Computed values

MgAgIn (P-62m) / DFT-r2SCAN / second-order elastic constant C$_{11}$ 113 GPa / second-order elastic constant C$_{12}$ 43.8 GPa / second-order elastic constant C$_{13}$ 43.7 GPa / second-order elastic constant C$_{33}$ 73.4 GPa / second-order elastic constant C$_{44}$ 3.4 GPa